{"formula": "orthorhombic HfWO4", "sg": "Pmc2_1", "xc": "r2SCAN+U", "energy of formation [eV/atom]": -2.8}
{"formula": "AgNiFe4F15", "sg": "P21/m", "xc": "r2SCAN+U", "largest atomic moment [μB]": 4.07, "magnetisation [T]": 0.00, "lead of parallel spins over the best other order [meV per magnetic atom]": -97.8}
{"formula": "NaTiVN3", "sg": "Pc", "case": "double counting: fixed, bands: r2scan, kelvin: 600", "xc": "r2SCAN+DMFT at 600 K with a fixed double counting", "magnetic ions' share of the states at the poorer edge of the gap by DMFT, taken as 0 if there is no gap or a wide band sets it [%]": 0.00}
{"formula": "rock-salt nickelous oxide", "xc": "r2SCAN+rVV10", "energy of formation [eV/atom]": -1.2, "measured": "formation enthalpy = -1.24 eV/atom (cubic, 298 K)"}